{"formula": "AlO6Sc3", "sg": "Ia-3", "xc": "HSE06", "theoretical minimum direct energy gap [eV]": 4.80}
{"formula": "Ruddlesden–Popper O7Sr3V2", "xc": "HSE06", "theoretical minimum direct energy gap [eV]": 2.12, "crystal density [g/cm3]": 5.28, "ΔE vs. competing phases [meV atom⁻¹]": 11}
{"formula": "Ba2Bi2O5", "sg": "P2_1/c", "xc": "HSE06", "theoretical minimum direct energy gap [eV]": 3.00}
{"formula": "Li2VF5", "sg": "C2/c", "xc": "HSE06", "theoretical minimum direct energy gap [eV]": 3.75, "crystal density [g/cm3]": 3.12, "ΔE vs. competing phases [meV atom⁻¹]": 7}